compound, space group, method, remark, result
tetragonal Ti4N5, I4/m, r²SCAN, -, DOS(EF) 0.22 per eV per atom
trigonal SrMoF6, P312, r2SCAN+U, -, total magnetic moment per atom 0.25 μB/atom
monoclinic Ni6Si5, P21/m, r²SCAN, -, calculated energy gap 0.00 eV
trigonal PtAu2, P-3m1, r²SCAN, -, CIELAB lightness 84; a* 1; color parameter b* 6; chroma (C*ab) 6
monoclinic CaTiGe2O7, C2, r2SCAN shifted to the HSE06 gap, -, "refractive index (589 nm, 20° from c) 1.91; nb(589 nm) 1.92; refractive index for 589 nm light polarised at an angle of 31° to the a-axis 1.96"
Ra3In2UO9, P-3m1, r²SCAN, -, ΔE(VB1–VB2) 0.00 eV
trigonal SrNpVO6, P312, r²SCAN, -, valence band effective density of states Nv at 300 K 5.2e+19 cm⁻³; energy separation to the next valence band of the same spin 1.04 eV; separation of the valence-band edges of the two spin channels 1.95 eV
tetragonal Sc4Ni3Zn, P4/mmm, r²SCAN, -, CIELAB lightness 66; a* 0.00; color parameter b* -6; chroma (C*ab) 6
tetragonal BeAl2S4, I-42m, r²SCAN, -, average Bader charge of Be 1.68 e; average Bader charge of Al 2.35 e; average Bader charge of S -1.59 e
orthorhombic Y3Ag4Zn2, Amm2, r²SCAN, -, formation energy -0.31 eV/atom
monoclinic Bi3GaO6, P21/c, r²SCAN, -, effective mass of holes in the b direction 2.0 m0; m* of holes at 15° from the a-axis 3.2 m0; hole effective mass at 15° from the normal to the ab plane 5.2 m0
monoclinic Rb3Dy2ErS6, C2/m, HSE06, 4f levels left out, calculated Eg (direct) 3.63 eV